- Li2CrO2F (P-3m1): r²SCAN+U current spin polarization along the optimal direction 0.0 %, maximum altermagnetic splitting ΔE_max 0.00 eV, average AM spin splitting 0.000 eV
- PbCu2F6 (No. 5): r2SCAN current spin polarization along the optimal direction 0.0 %, maximum altermagnetic splitting ΔE_max 0.00 eV, average AM spin splitting 0.000 eV, altermagnetic (AM) stabilisation energy ΔE = min(E_non-AM) − min(EAM) -24.2 meV per magnetic atom
- LiFe2Br6 (Pnnm): r²SCAN+U+rVV10 current spin polarization along the optimal direction 0.0 %, maximum altermagnetic splitting ΔE_max 0.00 eV, average AM spin splitting 0.000 eV, altermagnetic (AM) stabilisation energy ΔE = min(E_non-AM) − min(EAM) -0.6 meV per magnetic atom
- Na2CoMnO4 (P2/m): r2SCAN current spin polarization along the optimal direction 0.0 %, maximum altermagnetic splitting ΔE_max 0.00 eV, average AM spin splitting 0.000 eV
- Fe2O(AsO4) (Pnnm): r²SCAN+U current spin polarization along the optimal direction 0.0 %, maximum altermagnetic splitting ΔE_max 0.00 eV, average AM spin splitting 0.000 eV, altermagnetic (AM) stabilisation energy ΔE = min(E_non-AM) − min(EAM) -23.9 meV per magnetic atom
- Cs2MnS2 (No. 72): r²SCAN+rVV10 current spin polarization along the optimal direction 0.0 %, maximum altermagnetic splitting ΔE_max 0.00 eV, average AM spin splitting 0.000 eV
- AgHgNiCl6 (No. 7): r²SCAN+rVV10 current spin polarization along the optimal direction 0.0 %, maximum altermagnetic splitting ΔE_max 0.00 eV, average AM spin splitting 0.000 eV, altermagnetic (AM) stabilisation energy ΔE = min(E_non-AM) − min(EAM) -15.0 meV per magnetic atom
- CrH2 (No. 58): r2SCAN current spin polarization along the optimal direction 43 %, maximum altermagnetic splitting ΔE_max 1.28 eV, average AM spin splitting 0.216 eV, altermagnetic (AM) stabilisation energy ΔE = min(E_non-AM) − min(EAM) 21.7 meV per magnetic atom
- FeF2 (No. 74): r²SCAN+U current spin polarization along the optimal direction 0.0 %, maximum altermagnetic splitting ΔE_max 0.00 eV, average AM spin splitting 0.000 eV
- tolbachite (CuCl2): r²SCAN+rVV10 current spin polarization along the optimal direction 0.0 %, maximum altermagnetic splitting ΔE_max 0.00 eV, average AM spin splitting 0.000 eV
- Sc2WO5 (No. 15): r²SCAN+U current spin polarization along the optimal direction 0.0 %, maximum altermagnetic splitting ΔE_max 0.00 eV, average AM spin splitting 0.000 eV, altermagnetic (AM) stabilisation energy ΔE = min(E_non-AM) − min(EAM) -9.7 meV per magnetic atom
- spinel Co2GeO4: r²SCAN+U current spin polarization along the optimal direction 0.0 %, maximum altermagnetic splitting ΔE_max 0.00 eV, average AM spin splitting 0.000 eV